Cd2Si2BiAs3 (space group C2) by r2SCAN's bands fitted to HSE06's (with spin-orbit coupling) -> band-gap energy of the bands employed, from HSE06 with spin-orbit coupling (SOC) 0.52 eV
LaCuO₃ (space group R3̄c) by r²SCAN -> bulk modulus B 175 GPa
Zr₅Ga₃ (space group P6₃/mcm) by r²SCAN -> crystal density 6.75 g cm⁻³, signed distance to the hull of all other phases (positive above) 4 meV atom⁻¹, cohesive energy (E_coh) 5.20 eV/atom, Fermi-level density of states 0.63 per eV per atom
V₅C₂(041) surface (space group C2/m) by r²SCAN -> work function φ 3.68 eV
HfNF (space group P2₁/c) by r2SCAN, at 300 K with vibrations -> phonon-corrected volume V at room temperature from the r2SCAN meta-GGA 12.52 Å³ per atom
Co₃Ni (space group Pm3̄m) by r2SCAN, from the optical spectrum -> intraband plasma frequency 7.22 eV
Tl₂TeS₃ (space group Pnma) by r²SCAN -> crystal density 6.08 g cm⁻³, signed distance to the hull of all other phases (positive above) -35 meV atom⁻¹, cohesive energy (E_coh) 2.83 eV/atom
BiScTe2 (space group R-3m) by r2SCAN+rVV10 -> crystal density 6.45 g cm⁻³, signed distance to the hull of all other phases (positive above) 179 meV atom⁻¹, cohesive energy (E_coh) 3.72 eV/atom, Fermi-level density of states 0.26 per eV per atom
PdTeSe (space group P3m1) by rev-vdW-DF2 -> magnetic moment per atom 0.00 μ_B/atom
ZrFe₄Al(110) surface (space group F4̄3m) by r²SCAN -> specific surface energy 2.18 J m-2
Pd2InAl (space group Fm-3m) by r2SCAN, from the optical spectrum -> intraband plasma frequency 8.24 eV
baddeleyite-type ScOF by r²SCAN -> crystal density 3.87 g cm⁻³, signed distance to the hull of all other phases (positive above) -28 meV atom⁻¹, cohesive energy (E_coh) 6.64 eV/atom